Within r2SCAN, β-HfMo2O8 (space group C2/c) is found to have a VB1–VB2 splitting of 0.00 eV.

Within r2SCAN, Mg2Ir5ZnB2 (space group P4/mbm) is found to have an average QTAIM atomic volume of Mg of 5.1 Å³, an average QTAIM atomic volume of Ir of 19.2 Å³, an average QTAIM atomic volume of Zn of 10.0 Å³ and an average QTAIM atomic volume of B of 6.2 Å³.

CaAl2Sn2 (space group P-3m1) was studied in r2SCAN, where its computed electronic band gap equals 0.00 eV.

In2Ga4Al (space group Cmmm) was studied in r2SCAN, where its interband ε2 at 3 eV equals 4.9 and its interband ε2 at 5 eV equals 0.90.

Within r2SCAN, Sc3CoIn2 (space group P4/mmm) (remark: metallic, and in good metals electrons carry most of the heat) is found to have a bulk-to-shear modulus ratio of 1.77, a speed of longitudinal sound waves of 4.92 km s⁻¹, a S-wave velocity VS of 2.79 km s⁻¹, an average sound speed v_avg of 3.11 km s⁻¹, a ΘD of 340 K and a lower limit of lattice thermal conductivity of 0.79 W/m·K.

Within r2SCAN, La3Ga2Ge3 (space group I4cm) is found to have a ratio of absorption cross-section to particle volume for a small sphere suspended in water at wavelengths of 400 to 700 nm of 13 μm²/μm³ and a ratio of absorption cross-section to particle volume for a small sphere suspended in water at wavelengths of 700 to 1350 nm of 4.6 μm²/μm³.

Within r2SCAN+rVV10 shifted to the HSE06 gap, NaMgTeI (space group P3m1) is found to have an ordinary refractive index at 589 nm of 2.22 and an index of refraction for c-polarized light (589 nm) of 2.16.

Within r2SCAN, Ca3PdSi3 (space group Cmcm) is found to have a real permittivity ε′ at 633 nm of 1.6 and a dielectric loss factor ε″ at 633 nm wavelength of 16.